Calculated properties

| formula | theory | bulk modulus B [GPa] |
|---|---|---|
| Co$_3$Al$_2$Si$_3$O$_{12}$ garnet | rev-vdW-DF2 | 174 |